{"compound": "SrCaSn", "space_group": "F-43m, cubic", "method": "TASK", "computed smallest direct gap [eV]": 1.310}
{"compound": "BaSr2Sc2O6", "space_group": "I4/mmm, tetragonal", "method": "r2SCAN meta-GGA", "computed smallest direct gap [eV]": 2.349}
{"compound": "MgInBr3", "space_group": "Pnma, orthorhombic", "method": "HSE06@PBE", "computed smallest direct gap [eV]": 2.967}
{"compound": "In2Ga2PSb3", "space_group": "P3m1, trigonal", "system": "(11-20) face, 4.3 Å film", "method": "DFT (PBEsol)", "computed smallest direct gap [eV]": 1.418}